DFT results

antipolar orthorhombic (Pbca) ZrO2 with Sc on 12.5% of the cation sites and F on 6.25% of the anion sites, stress-free, one quasi-random Zr28Sc4O60F4 cell by HSE06 on r2SCAN+rVV10 geometries (remark: not checked against measurements) -> ΔE<sub>HOMO</sub> relative to the polar Pca2_1 phase, aligned at the anions -0.10 eV, conduction-band offset relative to the polar Pca21 phase (anion-aligned) -0.13 eV
amorphous organosilica (SiCOH) with a quarter of its siloxane linkages replaced by Si-CH<sub>2</sub>-Si (represented by Si<sub>32</sub>C<sub>16</sub>O<sub>48</sub>H<sub>32</sub>), one N2 molecule, lowest-energy solute site in one amorphous cell, centred 2.76 Å from the nearest atom of the solute-free host, minimum solute–host separation r(N–H) = 2.59 Å by r2SCAN+rVV10 (remark: not checked against measurements; the glass is a bond-switching model) -> E<sub>sol</sub> (vs. free gas, < 0 if bound) -0.29 eV, change in zero-point energy on dissolution 0.02 eV
gas-phase dissociative ionization e⁻ + C5Me5H → C9H13⁺ (SMILES CC1=C(C)C(C)=C(C)[CH]1) + CH3 + 2 e⁻, parent molecule: pentamethylcyclopentadiene by r2SCAN-D4//ωB97X-D3(BJ) (remark: a ground state's spin is unsure) -> 0 K thermochemical threshold energy 9.41 eV
CH<sub>3</sub>-passivated Si(111) with one CH<sub>3</sub> per outermost Si atom, etch step (*Si)3Si(CH3) + HF(g) → (*Si)3SiF + CH4(g) (HF replacing CH3), periodic slab with a lateral area of 1.15 nm² by transition-state theory on r2SCAN+rVV10 (remark: this method missed its lab check on barriers) -> log10 reaction rate (s⁻¹ per free site, from gas, 1 Torr, 25 °C) -26.7, log10 reaction rate (s⁻¹ per free site, from gas, 1 Torr, 250 °C) -13.9, log10 reaction rate (s⁻¹ per free site, from gas, 1 Torr, 600 °C) -7.0, base-10 logarithm of the first-order rate constant in s⁻¹ for reaction of the adsorbed reactant at 25 °C -20.1
Al(C<sub>2</sub>H<sub>5</sub>)<sub>3</sub>I adsorbed on Al<sub>3</sub>Sc(111) exposing both Al and Sc atoms by r2SCAN+rVV10//rev-vdW-DF2 (remark: the same calculation in rev-vdW-DF2 missed its lab check) -> formation energy taking Al(s), CH<sub>4</sub>(g), HI(g) and H<sub>2</sub>(g) as the reference states 1.87 eV
single hydrogen atom at an oxygen vacancy site in amorphous In-Ga-Zn oxide, cation ratio In:Ga:Zn = 1:3:6, H sitting 1.56 Å from the Ga it is bonded to, first O neighbour of H at 2.71 Å, defect in the -1 charge state by DFT-r2SCAN (remark: a learned potential made the glass; this method's wavenumbers just missed their lab check) -> top harmonic frequency among the H vibrations 1913 cm-1, q<sub>Bader</sub>(H) -0.40 e
amorphous In<sub>2</sub>O<sub>3</sub> (a-In<sub>2</sub>O<sub>3</sub>), In atom (bonded to 6 O; 3.84 Å from the defect) at an O vacancy holding one H (charge +1; as H on metal; the missing O was bonded to 3 In; nearest metals In at 1.9 Å, In at 2.3 Å, In at 2.4 Å, In at 3.4 Å and In at 4.0 Å) by DFT-r2SCAN (remark: not checked against measurements; a learned potential made the glass; without the cell's charged background, about 0.2 eV higher per unit of positive charge; with the core hole its sign may differ) -> initial-state indium 1s core-electron binding energy minus its mean value in the film without defects -0.02 eV, initial-state In 1s core-level shift (CLS) from the same atom's binding energy in the pristine structure -0.06 eV
antipolar orthorhombic (Pbca) HfO2 with Ti on 25% of the cation sites, stress-free, one quasi-random Hf24Ti8O64 cell by HSE06 on r2SCAN+rVV10 geometries (remark: not checked against measurements) -> energy referenced to the polar Pca21 structure -0.1 meV per formula unit
hydroxylated α-Al<sub>2</sub>O<sub>3</sub>(0001) slab carrying 15.3 bridging OH groups per square nanometer of surface, Cl atom (bonded to Ge; accepting 2 H bonds from O; one of 2 alike) of intact adsorbed GeCl2, adsorbed at an areal density of 0.73/nm² by r2SCAN ΔSCF on r2SCAN+rVV10 geometries (remark: not checked against measurements) -> Cl 2p3/2 binding energy shift relative to Cl bonded to Ge in gas-phase GeCl<sub>2</sub> -2.87 eV, Cl 2p3/2 XPS shift due to initial-state effects, relative to Ge-bound Cl in GeCl<sub>2</sub> vapor -1.86 eV, final-state relaxation contribution to the Cl 2p3/2 chemical shift from chlorine bonded to germanium in the free GeCl<sub>2</sub> molecule -1.01 eV
first transition state in the aqueous cleavage of the Si-Si bond of SiH(OH)2-SiH3 (a cluster model of silicon) by HF2⁻, 3 further explicit waters, etchant at 1 mol/L, associative path; at this point: Si-F forms by ωB97M-V/SMD//B3LYP-D4 -> Si(central)–Si(leaving) Wiberg index 0.93, q<sub>IAO</sub>(central Si) 1.23 e, IAO partial charge of the leaving silicon atom 0.33 e, Wiberg index for the partially formed Si-F bond 0.10
BBB_ads → B2_ads + B_ads on silicon-terminated NiSi<sub>2</sub>(111) by harmonic transition-state theory on r2SCAN+rVV10//rev-vdW-DF2 (remark: the same calculation in rev-vdW-DF2 missed its lab check on barriers; the surface itself rearranges) -> lg(k<sub>fwd</sub>/s⁻¹) at 200 °C 0.9, lg(k<sub>fwd</sub>/s⁻¹) at 300 °C 3.1, lg(k<sub>fwd</sub>/s⁻¹) at 400 °C 4.7
SiCl<sub>4</sub> on clean Ag(111), coverage 0.87 × 10¹⁴ cm⁻², molecular state by r2SCAN+rVV10 (remark: at best metastable, as a reacted form is lower in r2SCAN+rVV10) -> minimum non-bonding separation of adsorbate Cl from surface Ag 3.24 Å, maximum adsorption-induced Si–Cl bond length change 0.005 Å
non-crystalline AlN, reaction Al-N + H2O → Al-OH + H-N of one molecule with one Al-N bond, at one 2.04 Å bond picked for a low transition state, with the attacked Al bonded to 4 N, and the leaving N to 4 Al at angles of 87°, 114° and 116° to the bond, at the transition state by r2SCAN+rVV10 (remark: a learned potential made the glass) -> net charge on the attacked Al by Bader partitioning 2.43 e, net Bader charge on the departing N -2.34 e, Bader effective charge of the O atom originating from the molecule -1.40 e, QTAIM charge of the transferred H atom 0.61 e
the reaction Ir(Me-amd)(CO)2* → Ir(CO)2* + Me-amd* on Al/Ir-terminated IrAl(110), Me-amd: N,N'-dimethylacetamidinate by r2SCAN+rVV10//rev-vdW-DF2 (remark: this method puts whole depositions too far uphill) -> energy of reaction with all species adsorbed separately -0.43 eV
solid Cu(C15H21N2)2 (C15H21N2 has SMILES CN=C(C=C(C)[N-]CC(C)C)c1ccccc1), molecular crystal, space group C2/c, 2 formula units per primitive cell by rev-vdW-DF2 (remark: this method missed its lab check on differences between like compounds; probably too high, as the crystal has no thermal expansion or disorder) -> molar sublimation entropy Δ_subS_m(298 K, 1 bar) 317 J/(mol K)
Ru(EtCp)2 adsorbed on bare Ta(110), coverage 0.81 per nm², reacted: split into RuC14H17 (on Ta) and H (on Ta), 3 Ru-C and 1 C-H bonds opened by r2SCAN+rVV10 (remark: this method missed its lab check; other products may be lower) -> energy change on reactive adsorption of the gas-phase molecule (negative if exothermic) -4.62 eV